{"formula": "disilicon dinitride oxide", "sg": "Cmc2_1, No. 36", "case": "Ru_i", "xc": "DD-RSH-CAM", "remark": "a lower state may be missing; a charge may not be stable; the carriers may be the host's own; this method missed its lab check", "upper limit of the stable charge-state range [e]": 3}